DFT results

- Zr$_6$Ru$_2$LiZn$_3$ intermetallic in I4mm, no. 107: PBEsol density of electronic states g(E) within roughly 0.4 eV on either side of the Fermi level 0.623 states/eV per atom, polycrystalline shear modulus in the Voigt-Reuss-Hill approximation 50.90 GPa, aggregate Young's modulus Y (VRH) 134.5 GPa, Γ-point frequency of the computational cell's topmost phonon branch 421.1 cm⁻¹, alloy formation enthalpy from the P4/mmm parent compounds Zr$_3$RuZn$_2$ and Zr$_3$RuLi$_2$ -23.72 meV/atom, ν (Hill average) 0.321
- Ta$_3$W$_4$Mo intermetallic in R3, no. 146: PBEsol density of electronic states g(E) within roughly 0.4 eV on either side of the Fermi level 0.753 states/eV per atom
- CrIr$_3$ intermetallic in Pm-3m, no. 221, In$_\text{Cr}$, 1 out of 8: PBEsol substitution energy E$_{sub}$ 1.13 eV
- Fe3GeTe2 in P63/mmc, neutral Te interstitial, 36-atom cell, from the pure elements: r²SCAN+D3(BJ) formation enthalpy 1.68 eV
- Mo$_3$RuC$_2$N$_2$ in P-3m1, no. 164, W$_\text{Mo}$ (next to 3 C and 3 N), 1 out of 12: HSE06 (remark: doubtful: the cells may differ in a second way, such as a distortion that only some of them made, so their differences needn't come from the stated change) density of electronic states g(E) within roughly 0.4 eV on either side of the Fermi level 0.328 states/eV per atom
- Hf$_5$VNb$_2$Co$_4$ intermetallic in I4/mmm, no. 139: HSE06 density of electronic states g(E) within roughly 0.4 eV on either side of the Fermi level 0.468 states/eV per atom, spin polarization near E$_F$ 15.38 %, maximum spin magnetic moment on a single atom 1.577 μ_B
- CrAlSe$_3$ (chromium aluminum selenide) in P2$_1$/m, no. 11, free-standing 2D crystal, 2L: LDA total magnetic moment per atom 0.60 Bohr magnetons per atom
- CaN$_{2}$Sn in R-3m, (10-10) face, 9.5 Å slab: r2SCAN VBM depth below vacuum 4.74 eV